InGaZnO₄ in the amorphous state, O atom (bonded to 1 In, 1 Ga and 2 Zn; 3.43 Å from the defect) at interstitial H (charge -1; as H on metal; nearest metals Ga at 1.6 Å, In at 2.1 Å, In at 2.7 Å, Zn at 3.3 Å and In at 3.4 Å)
functional: DFT-r2SCAN
remark: such values missed their lab check; a learned potential made the glass; usually not the lowest form at this charge
C_Q (e²qQ/h) of ¹⁷O: -3.29 MHz
EFG tensor asymmetry: 0.46